Task: estimate the r2SCAN+U result for the double perovskite Ba2NiMoO6 (110) surface (on: anion).
Answer: adsorption energy of atomic hydrogen on a surface anion -1.05 eV

Q: What does r2SCAN+U give for the (011) surface of LiLa2MoO6 in P21/c?
A: The adsorption energy of atomic hydrogen on a surface anion is -0.62 eV.

Task: estimate the r²SCAN result for the tetragonal TiSn2O4 (110) surface in P4_2/mbc.
Answer: adsorption energy of atomic hydrogen on a surface anion 0.26 eV

Task: estimate the r2SCAN+U result for the Fe2O(BO3) warwickite (100) surface in P2_1/c (on: anion).
Answer: adsorption energy of atomic hydrogen on a surface anion -1.11 eV

Task: estimate the r2SCAN+U result for the orthorhombic thulium orthochromite (100) surface in Pnma (on: anion).
Answer: adsorption energy of atomic hydrogen on a surface anion -0.38 eV

Q: What does r²SCAN give for the monoclinic CuMo2O7 (111) surface in P2/c?
A: The adsorption energy of atomic hydrogen on a surface anion is -1.33 eV.

Task: estimate the r2SCAN+U result for the monoclinic Ca2TiWO6 (111) surface in P2_1/c.
Answer: adsorption energy of atomic hydrogen on a surface anion -0.05 eV

Q: What does r2SCAN+U give for the (100) surface of ZnV3O7 in Pnma?
A: The adsorption energy of atomic hydrogen on a surface anion is -0.09 eV.

Q: What does r2SCAN+U give for the α-cobalt metavanadate (201) surface in C2/m?
A: The adsorption energy of atomic hydrogen on a surface anion is -0.91 eV.

Task: estimate the r2SCAN+U result for the (2-1-13) surface of MgMnTi2O6 in R3.
Answer: adsorption energy of atomic hydrogen on a surface anion 0.17 eV

Task: estimate the r2SCAN+U result for the (110) surface of α-MnMoO4 in C2/m (on: anion).
Answer: adsorption energy of atomic hydrogen on a surface anion 0.20 eV

Q: What does r2SCAN+U give for the ilmenite-type zinc metatitanate (0001) surface (on: anion)?
A: The adsorption energy of atomic hydrogen on a surface anion is 0.95 eV.

Q: What does r2SCAN+U give for the (100) surface of SnV4O12 in C2?
A: The adsorption energy of atomic hydrogen on a surface anion is -0.41 eV.